Compound, Case, Theory, Remark, Harmonic vibrational wavenumber ν̃ [1/cm]
α-cristobalite SiO2(101) with 4.9 single silanols per nm², "band of the bend of OH bonded to Mg and Si (the higher in wavenumber of 2 such; one mode per cell) at the reacting site after the step Mg-O-H* + HfCl4 → Mg-O-HfCl3* + HCl (earlier: MgCp2 binds at O-H and loses Cp as CpH, then H2O replaces the grafted group's Cp with OH, releasing CpH), 1.6 nm² cell", PBEsol, such values missed their lab check in r2SCAN+rVV10; the product may have lower forms, 1058